Within r²SCAN+rVV10, perovskite barium zirconium trisulfide (No. 62) is found to have a root mean square displacement (RMSD) of Ba along the crystallographic a axis at 298 K of 0.122 angstrom, an rms vibrational amplitude of Ba in the b direction at 298 K of 0.111 angstrom, a √⟨u_c²⟩ of Ba at 298 K of 0.124 angstrom, a root mean square displacement (RMSD) of Zr along the crystallographic a axis at 298 K of 0.087 angstrom, an rms vibrational amplitude of Zr in the b direction at 298 K of 0.089 angstrom and a √⟨u_c²⟩ of Zr at 298 K of 0.089 angstrom.